[r²SCAN] SrPuN2 in R-3m, No. 166: average surface energy of the equilibrium crystal shape = 0.77 J/m2, equilibrium crystal shape (ECS) flatness = 1, elongation of the Wulff shape = 1.01, ΔE_f (5 nm particle) = -1.210 eV atom⁻¹